Calculated properties

When trigonal Cu4NiRu5 (space group P3m1) is calculated with HSEsol, the density of states N(E) averaged over approximately EF ± 0.2 eV is 0.427 states/eV per atom and the spin polarization near the Fermi level is -16.15 %. When orthorhombic Zn2Rh3Y3Mg (space group Amm2) is calculated with PBEsol, the density of states N(E) averaged over approximately EF ± 0.2 eV is 0.531 states/eV per atom. We ran r²SCAN on monoclinic VP4 (space group C2/c) ((100) in-plane biaxial strain of +1.5%) and found that its density of states N(E) averaged over approximately EF ± 0.2 eV is 0.478 states/eV per atom, its strain energy is 5.142 meV per atom and its avg. in-plane stress (+ = tension) is 3.417 GPa. We ran r²SCAN+rVV10 on rhombohedral SnTe2 (space group R-3m) and found that its density of states N(E) averaged over approximately EF ± 0.2 eV is 0.377 states/eV per atom and its energy difference ΔE vs. the pyrite-type (Pa-3) polymorph is -41.92 meV per atom.